Calculated properties

crystal	space group	system	functional	distance between the In-As neighbours that the load stretches most (at 0% tensile strain) [Å]	distance between the In-As neighbours that the load stretches most (at 1% tensile strain) [Å]	distance between the In-As neighbours that the load stretches most (at 2.5% tensile strain) [Å]	distance between the In-As neighbours that the load stretches most (at 5% tensile strain) [Å]	distance between the In-As neighbours that the load stretches most (at 7.5% tensile strain) [Å]	distance between the In-As neighbours that the load stretches most (at 10% tensile strain) [Å]
InAs	F-43m	in tension along [100], other stresses relaxed	DFT (r2SCAN)	2.646	2.648	2.653	2.662	2.673	2.685